[HISS] substitutional C on the O site plus added F near the a-SiO₂/a-InGaZnO₄ heterointerface (interface model 2), 2.0 Å into the a-InGaZnO₄ from interface 1 (remark: one site in one model; shallow levels aren't counted; includes a wider rearrangement of the stack): stable charge state q at E_F = E_V (amorphous InGaZnO₄) = 3 e, stable defect charge for the Fermi level at the bottom of the conduction band of amorphous InGaZnO₄ = 1 e